[r2SCAN+rVV10] Ni6BSn2 (Fm-3m), (111) surface, 13.0 Å film: density of states within about 0.2 eV of the Fermi energy = 0.655 states/eV per atom
[r2SCAN+rVV10] HfTi2In (No. 123), zinc at the indium position (ZnIn), on 1 of 8 sublattice sites: density of states within about 0.4 eV of the Fermi energy = 1.068 states/eV per atom
[SG4] Ca2SnGeSe4 (No. 10): calculated widest band gap in the vicinity of the Fermi level = 0.841 eV, calculated occupied-unoccupied gap = 0.841 eV
[HSE12] LiCaSb (No. 62), (001) facet, 8.2-Å-thick slab: ionization potential = 3.22 eV
[r2SCAN] BaMg8Al4 (No. 139): cell parameter a = 10.05 Å, length of lattice vector c = 5.765 Å
[WC] Cu2SiSeTe2 (No. 36), (100) facet, 12.2-Å-thick slab: EA = 3.83 eV
[r2SCAN+SOC] BaAl2Sn2 (P4/nmm), (100) surface, 7.6 Å film: work function φ = 3.68 eV
[r2SCAN] MgScZn3 (No. 63), (001) facet, 6.5-Å-thick slab (remark: doubtful): density of states within about 0.2 eV of the Fermi energy = 0.689 states/eV per atom
[r2SCAN] TiAlV2C4 (No. 12), (010) facet, 5.9-Å-thick slab: work function φ = 4.18 eV
[optB86b-vdW] La3Pt3P2, (001) film, about 8 Å thick (on the ordered crystal's own axes), with Ag for the outermost Pt: work function φ = 3.77 eV
[HSE06] KTl2Br3 (No. 71), (010) facet, 16.4-Å-thick slab: calculated minimum direct energy gap = 3.898 eV
[PBEsol] Zr2TiN2 (No. 12), (001) facet, 11.3-Å-thick slab: calculated E_g = 0.00 eV
[PBEsol] Nb3AlC (No. 63): R(589 nm) = 51.56 %, refractive index at 589 nm = 3.553, extinction coefficient k at 589 nm = 2.934, refractive index at 193 nm = 1.964, extinction coefficient k at 193 nm = 2.051
[PET-OMat-S (machine-learned potential)] Sc4NiCu2Ga (No. 166): volume = 17.3 Å3/atom
[r2SCAN+rVV10] PdSnSe3 (No. 12), aluminum at the palladium position (AlPd), on 1 of 6 sublattice sites (remark: doubtful): ΔE_sub = -0.12 eV
[r2SCAN+rVV10] Ca6Pt2Au (No. 162) (remark: doubtful: it includes the strain energy of another functional's geometry): E_f = -0.64 eV atom⁻¹
[PBEsol] HgZn6S5Se2 (No. 8), nitrogen at the sulfur position (NS) (site 1 of 5), on 1 of 15 sublattice sites (remark: doubtful: it relaxed to a cell whose proportions differ from the given one's by over 8%): cell spin magnetic moment = 0.152 Bohr magnetons, largest on-site spin moment = 0.027 Bohr magnetons
[r2SCAN+SOC] Zr2PtSi2 (No. 127), (100) facet, 12.7-Å-thick slab: surface energy σ = 1.96 J/m²
[HSE12] ZrSnPt3Se10 (No. 156), neutral vacant platinum site (VPt) (site 2 of 3), periodic cell with 45 atoms: density of states within about 0.4 eV of the Fermi energy = 0.203 states/eV per atom
[rev-vdW-DF2] TaNb2 (No. 139), (001) facet, 19.7-Å-thick slab: work function φ = 3.84 eV
[HSE06+D3(BJ)] Ti2Sn3SSe9 (Cm), sheet, 1 layer (remark: doubtful: it includes the strain energy of another functional's geometry): E_f = -0.55 eV atom⁻¹
[SCAN+rVV10] Sr4AuZn3 (No. 25), neutral vacant zinc site (VZn) (site 3 of 3), periodic cell with 32 atoms: density of states within about 0.4 eV of the Fermi energy = 0.757 states/eV per atom
[HSE06] SrWGaO5 (No. 15): calculated E_g = 0.00 eV
[r2SCAN] Ti5AuIn4 (No. 123), neutral indium-on-titanium antisite (InTi) (site 2 of 3), periodic cell with 40 atoms: average outward movement of the atoms coordinating the defect site = 0.052 Å, greatest distance moved by any host atom = 0.120 Å
[N12] MgScPt (P-62m): density of states within about 0.2 eV of the Fermi energy = 0.822 states/eV per atom
[HSE03] Zr4SeS3 (No. 5): R(589 nm) = 48.20 %, refractive index at 589 nm = 3.261, extinction coefficient k at 589 nm = 2.651, refractive index at 193 nm = 2.404, extinction coefficient k at 193 nm = 1.744
[PBEsol] L12 TaIr3, platinum at the iridium position (PtIr), on 1 of 24 sublattice sites: density of states within about 0.4 eV of the Fermi energy = 0.380 states/eV per atom
[HSEsol] K2MgH4 (No. 139), (001) facet, 20.1-Å-thick slab: ionization potential = 4.19 eV
[PBEsol] KLiNb2O6 (R3): max. Γ phonon freq. (computed cell) = 904.6 cm⁻¹
[HSE12] HfS2 (R-3m), sheet, 3 layers: calculated minimum direct energy gap = 3.214 eV
[OFR2] Sn5Ge4Si3 (No. 8): density of states within about 0.4 eV of the Fermi energy = 0.140 states/eV per atom
[HISS] PbHg4Se5 (No. 44), (100) facet, 6.6-Å-thick slab: calculated E_g = 1.65 eV